Calculated properties

Calculations on e + CH2ClCH2Cl → H + CH2ClCHCl+ + 2e (dissociative ionization, gas phase) (parent molecule: 1,2-dichloroethane) with B2GP-PLYP-D3(BJ)//ωB97X-D3(BJ) (remark: this method's mean absolute error is over its lab check's limit) yield a thermochemical threshold energy at 0 K of 12.19 eV.

Calculations on the gas-phase dissociative ionization e⁻ + WOCl4(SMe2) → WOCl4 + Me2S⁺ + 2 e⁻ with PBE0-D3(BJ)//ωB97X-D3(BJ) (remark: not checked against measurements) yield a thermochemical threshold energy at 0 K of 9.19 eV.

Calculations on the gas-phase dissociative electron attachment e⁻ + GaMe3(NHMe2) → GaMe2(NHMe2) + CH3⁻ with PBE0-D3(BJ)//ωB97X-D3(BJ) (remark: not checked against measurements) yield a thermochemical threshold energy at 0 K of 3.32 eV.

Calculations on the gas-phase dissociative ionization e⁻ + Si(NCO)2 → Si(NCO)⁺ + NCO + 2 e⁻ with B2GP-PLYP-D3(BJ)//ωB97X-D3(BJ) (remark: not checked against measurements) yield a thermochemical threshold energy at 0 K of 11.70 eV.

With B2GP-PLYP-D3(BJ)//ωB97X-D3(BJ), we obtain for gas-phase Ti(SH)⁺ production via e⁻ + Ti(SH)2 → Ti(SH)⁺ + SH + 2e⁻ (remark: not checked against measurements) a thermochemical threshold energy at 0 K of 10.40 eV.

Calculations on the gas-phase dissociative ionization e⁻ + 1,4-C6H4(NH2)2 → C6H6N (SMILES Nc1cc[c]cc1) + NH2⁺ + 2 e⁻ (parent molecule: 1,4-diaminobenzene) with r2SCAN-D4//ωB97X-D3(BJ) yield a thermochemical threshold energy at 0 K of 15.20 eV.

With r2SCAN-D4//ωB97X-D3(BJ), we obtain for the gas-phase ion-pair formation e⁻ + Al(CF3)Cl → AlCl⁺ + CF3⁻ + e⁻ (remark: not checked against measurements) a thermochemical threshold energy at 0 K of 8.87 eV.

Calculations on the ionizing collision of an electron with a free CHF2 molecule producing CHF + F⁺ + 2e with r2SCAN-D4//ωB97X-D3(BJ) (remark: not checked against measurements) yield a thermochemical threshold energy at 0 K of 22.64 eV.

Calculations on the SH⁻ + Ge DEA channel of gaseous Ge(SH) with CCSD(T)//ωB97X-D3(BJ) (remark: not checked against measurements; an atom's spin-orbit lowering may be too small) yield a thermochemical threshold energy at 0 K of 1.02 eV.

With ωB97M-V//ωB97X-D3(BJ), we obtain for the gas-phase dissociative ionization e⁻ + OSiMe3 → Si(O)Me2 + CH3⁺ + 2 e⁻ (parent molecule: trimethylsiloxyl radical) (remark: not checked against measurements) a thermochemical threshold energy at 0 K of 10.85 eV.

With r2SCAN-D4//ωB97X-D3(BJ), we obtain for the SH⁻ + Ga DEA channel of gaseous Ga(SH) (remark: not checked against measurements) a thermochemical threshold energy at 0 K of 1.35 eV.

Calculations on the electron-induced heterolytic dissociation BH2(AsH3) → BH2⁻ + AsH3⁺ in the gas phase with r2SCAN-D4//ωB97X-D3(BJ) (remark: not checked against measurements; a ground state's spin is unsure; the neutral has a lower form) yield a thermochemical threshold energy at 0 K of 10.45 eV.